{"formula": "interstitial O at the Σ11 (113)[1-10] symmetric tilt grain boundary in fluorite NiSi2", "case": "solute coverage of one atom per 0.72 nm²", "xc": "DFT (PBEsol)", "remark": "not checked against measurements; it's nearly two separate defects in one place; the fracture surfaces are metastable; the cut leaves faces that lie above the crystal's plain ones", "Rice-Wang change in the work of separation per solute atom (negative if embrittling) (solute left where the cleavage finds it) [eV]": 1.14}
{"formula": "Co segregated to the coincidence interface between Mo(110) and Ru(0001)", "case": "A = 1.05 nm² per solute, coincidence lattice of 15:16 surface meshes, azimuthal rotation 24.7°, Ru strained by 3% and 0.9%", "xc": "DFT (PBEsol)", "remark": "the same calculation in r2SCAN missed its lab check; an idealized interface, with no sites tried inside the Ru", "Rice-Wang change in the work of separation per solute atom (negative if embrittling) (solute on the Ru fracture surface) [eV]": 0.82}
{"formula": "Bi at the bcc Mo Σ3(110) twist grain boundary", "case": "solute coverage of one atom per 0.84 nm²", "xc": "r2SCAN meta-GGA", "remark": "only its sign was checked against measurements", "Rice-Wang change in the work of separation per solute atom (negative if embrittling) (solute left where the cleavage finds it) [eV]": -3.59, "change in the work of separation per area (solute left where the cleavage finds it) [J/m²]": -0.68}
{"formula": "Mn-on-Si substitution at the tetragonal-WSi2(110)/3C-SiC(111) coincidence interface, Si-terminated on the SiC side", "case": "areal solute density 1/0.71 nm⁻², commensurate 4:9 surface cells, θ = 0.2°, ε(SiC) = -1.7%, -2.5%", "xc": "DFT (PBEsol)", "remark": "the same calculation in r2SCAN missed its lab check; an idealized interface, with no sites tried inside the SiC", "Rice-Wang change in the work of separation per solute atom (negative if embrittling) (solute on the WSi2 fracture surface) [eV]": -0.20}
{"formula": "interstitial F at the coincident interface between θ-phase CuAl2(001) with Al termination and WC-prototype TaN(0001) with Ta termination", "case": "areal solute density 1/1.08 nm⁻², commensurate 3:15 surface cells, θ = 15°, ε(TaN) = 0.1%, -3.7%", "xc": "DFT (PBEsol)", "remark": "the same calculation in r2SCAN missed its lab check; an idealized interface, with no sites tried inside the TaN; the conductor would break within itself first; the fracture surfaces are metastable", "Rice-Wang change in the work of separation per solute atom (negative if embrittling) (solute on the CuAl2 fracture surface) [eV]": -1.06}
{"formula": "Ru at the coherent interface of Ir(111) with Ru(0001)", "case": "one solute atom per 0.77 nm², matched at 1:1 surface cells, rotated by 0°, Ru strained by 0.5% and 0.5%", "xc": "DFT (PBEsol)", "remark": "the same calculation in r2SCAN missed its lab check; an idealized interface, with no sites tried inside the Ru; the conductor would break within itself first", "Rice-Wang change in the work of separation per solute atom (negative if embrittling) (solute on the Ru fracture surface) [eV]": 1.61}
{"formula": "interstitial F in the coincidence interface of NiSi2(111), terminated by Si, with TiN(111), terminated by N", "case": "areal solute density 1/0.88 nm⁻², commensurate 7:12 surface cells, θ = 10.9°, ε(TiN) = -2.8%, -2.8%", "xc": "r2SCAN meta-GGA", "remark": "this method missed its lab check; an idealized interface, with no sites tried inside the TiN; the fracture surfaces are metastable; the conductor would break within itself first", "Rice-Wang change in the work of separation per solute atom (negative if embrittling) (solute on the NiSi2 fracture surface) [eV]": -2.24, "change in the work of separation per area (solute on the NiSi2 fracture surface) [J/m²]": -0.41}
{"formula": "F at a Σ = 7 (0001) twist boundary in hcp Ru", "case": "solute coverage of one atom per 1.33 nm²", "xc": "RPBE", "remark": "only its sign in r2SCAN was checked against measurements", "Rice-Wang change in the work of separation per solute atom (negative if embrittling) (solute left where the cleavage finds it) [eV]": -2.31}
{"formula": "atom of titanium in place of silicon at the coincidence boundary between Si-terminated (111) CoSi2 and N-terminated (0001) TaN of the WC structure type", "case": "areal solute density 1/0.86 nm⁻², commensurate 7:12 surface cells, θ = 10.9°, ε(TaN) = -2.2%, -2.2%", "xc": "DFT (PBEsol)", "remark": "the same calculation in r2SCAN missed its lab check; an idealized interface, with no sites tried inside the TaN; a lower structure may exist; the clean interface may be only metastable; the conductor would break within itself first; the fracture surfaces are metastable", "Rice-Wang change in the work of separation per solute atom (negative if embrittling) (solute on the CoSi2 fracture surface) [eV]": 1.84}
{"formula": "Mg in place of Si at the WSi2(110) (tetragonal) / TiN(111) (Ti-terminated) coincidence interface", "case": "areal solute density 1/0.71 nm⁻², commensurate 4:9 surface cells, θ = 0.2°, ε(TiN) = 1.2%, 0.4%", "xc": "DFT (PBEsol)", "remark": "the same calculation in r2SCAN missed its lab check; an idealized interface, with no sites tried inside the TiN; the conductor would break within itself first", "Rice-Wang change in the work of separation per solute atom (negative if embrittling) (solute on the WSi2 fracture surface) [eV]": -1.03}
{"formula": "Sn at the coincidence interface of Rh(111) with β-Si3N4(0001)", "case": "one solute atom per 1.56 nm², matched at 25:3 surface cells, rotated by 30°, Si3N4 strained by 2% and 2%", "xc": "DFT (PBEsol)", "remark": "the same calculation in r2SCAN missed its lab check; an idealized interface, with no sites tried inside the Si3N4; the fracture surfaces are metastable; includes a transfer of charge that parted faces wouldn't have", "Rice-Wang change in the work of separation per solute atom (negative if embrittling) (solute on the Si3N4 fracture surface) [eV]": 0.87}
{"formula": "Ni-segregated Ru(0001)/α-quartz SiO2(0001) coincidence interface, O-terminated", "case": "areal solute density 1/0.82 nm⁻², commensurate 13:4 surface cells, θ = 13.9°, ε(SiO2) = -0.9%, -0.9%", "xc": "r2SCAN meta-GGA", "remark": "this method missed its lab check; an idealized interface, with no sites tried inside the SiO2; the fracture surfaces are metastable; the bare oxygen-rich face may have a lower form", "Rice-Wang change in the work of separation per solute atom (negative if embrittling) (solute on the Ru fracture surface) [eV]": 0.31, "change in the work of separation per area (solute on the Ru fracture surface) [J/m²]": 0.06}
{"formula": "interstitial F at the coincidence interface of Pnma NiSi(010) with Ta-terminated WC-type TaN(0001)", "case": "areal solute density 1/1.42 nm⁻², commensurate 5:19 surface cells, θ = 7.4°, ε(TaN) = 3.5%, -3%", "xc": "DFT (PBEsol)", "remark": "the same calculation in r2SCAN missed its lab check; an idealized interface, with no sites tried inside the TaN; the conductor would break within itself first", "Rice-Wang change in the work of separation per solute atom (negative if embrittling) (solute on the TaN fracture surface) [eV]": -3.25}
{"formula": "ruthenium substituted for aluminum at the symmetrical Σ11 (113)[1-10] tilt boundary in Al3Sc with the L1_2 structure", "case": "solute coverage of one atom per 1.11 nm²", "xc": "r2SCAN meta-GGA", "remark": "not checked against measurements", "Rice-Wang change in the work of separation per solute atom (negative if embrittling) (solute at its most stable site on either fracture surface) [eV]": 0.07, "change in the work of separation per area (solute at its most stable site on either fracture surface) [J/m²]": 0.01, "free-surface segregation energy from a substitutional site in bulk Al3Sc (negative if bound) (solute at its most stable site on either fracture surface) [eV]": 0.15}
{"formula": "S at the coincidence interface of Mo(110) with Ta-terminated WC-type TaN(0001)", "case": "one solute atom per 1.05 nm², matched at 15:14 surface cells, rotated by 0.4°, TaN strained by 1.4% and -0.7%", "xc": "RPBE", "remark": "the same calculation in r2SCAN missed its lab check; an idealized interface, with no sites tried inside the TaN", "Rice-Wang change in the work of separation per solute atom (negative if embrittling) (solute on the Mo fracture surface) [eV]": -3.74}
{"formula": "Ge at the Σ5 (310)[001] symmetric tilt grain boundary in fcc Rh", "case": "one solute atom per 0.91 nm²", "xc": "DFT (PBEsol)", "remark": "only its sign in r2SCAN was checked against measurements", "Rice-Wang change in the work of separation per solute atom (negative if embrittling) (solute left where the cleavage finds it) [eV]": -0.91}